the Sr2Sn (100) surface (space group Pnma) (top layer Sr, then Sr and 2 Sn, from the bulk band edges) was studied in HSE, where its ionization potential (IP) equals 2.35 eV.
Within HSE, Sn2VI6 (space group C2/m) is found to have a calculated electronic band gap of a single layer of 2.74 eV.